First-principles data

gaseous SbCl3(NMe3)⁻, doublet, anion of: trichloro(trimethylamine)antimony | ωB97X-D3(BJ) | maximum Hirshfeld spin population on a single Cl atom 0.06 | Hirshfeld spin population of the NMe3 ligand 0.03
MgO in Fm-3m, Na on Mg's site next to Ti on Mg's site, charge +1, atom: O with 1 Ti at 1.93 Å, 4 Mg at 2.06 to 2.31 Å and 1 Na at 2.24 Å, 1.9 Å from the defect | r2SCAN ΔSCF (remark: such values missed their lab check) | O 1s core-electron binding energy shift (ΔCEBE) relative to the pristine lattice 0.79 eV | initial-state contribution to the O 1s core-level shift relative to the perfect crystal 1.31 eV | ΔEB(O 1s) due to final-state effects (vs. the pristine host) -0.52 eV
Ni(CH2CHCH2)2* → Ni(CH2CHCH2)(CH2CHCH)* + H* on Cl-precovered, Si-terminated NiSi2(111) (7.8 Cl/nm²), slab cell with a surface area of 1.15 nm² | optB88-vdW//rev-vdW-DF2 (remark: the same calculation in rev-vdW-DF2 missed its lab check on clean surfaces' barriers; it may split as it lands; the surface itself rearranges; the layer rearranges into a higher form than its reference, and a lower one may exist) | transition-state energy relative to the adsorbed reactant 2.19 eV
6-layer stack of WS2 in AbA BcB CaC AbA CaC BcB stacking, anion positions in capital letters, lowest atomic plane first | HSE06 on r2SCAN+rVV10 geometries (remark: not checked against measurements) | valence band maximum at the Γ point with respect to the top-surface vacuum level -5.447 eV | contribution of layer 1 from the bottom to the valence band maximum 1 % | contribution of layer 2 from the bottom to the valence band maximum 9 % | contribution of layer 3 from the bottom to the valence band maximum 27 % | contribution of layer 4 from the bottom to the valence band maximum 39 % | contribution of layer 5 from the bottom to the valence band maximum 21 %
tetragonal zirconium dioxide, zirconium-site cerium (Ce_{Zr}) | HSE (remark: a further charge may be stable; not checked against measurements) | maximum stable charge state 0.00 e
hexagonal La2O3 in P-3m1, Mn on La's site, charge -1, spin 5/2, about C3v symmetry | PBEsol on HSE06 geometries | total net spin on lanthanum atoms 0.07 electrons | total net spin on manganese atoms 4.48 electrons | total net spin on oxygen atoms 0.45 electrons
gallium vacancy in the vicinity of the interface between a pseudomorphic In0.5Ga0.5As layer and InP(001), d = 8.1 Å from interface 1 into In0.5Ga0.5As, NN: 4 As | r²SCAN (remark: one site in one model; one charge is only metastable; the defect moves or rebonds away from this site; not converged with the cell's size; the same calculation in HSE06 missed its lab check) | ε(+3/+1) − E_VBM, In0.5Ga0.5As -0.43 eV | ε(+1/0) − E_VBM, In0.5Ga0.5As 0.67 eV | ε(+1/-3) − E_VBM, In0.5Ga0.5As 0.32 eV
otherwise H-covered Si(110), band of the Si-H stretch of SiH bonded to three Si (mixed with the As-H stretch of AsH2 bonded to Ge; 2 modes per cell) at the reacting site after the step AsH3(g) → AsH2* + H* (at two bonded surface atoms (bare Ge and bare Ge)), 1.3 nm² cell | r2SCAN+rVV10 (remark: the product may have lower forms) | mean bond distance of the stretching bonds 1.492 Å | Cartesian IFC between the bonded atoms in the bond direction 16.0 eV/Å² | portion of the band attributable to the stated motion 73 %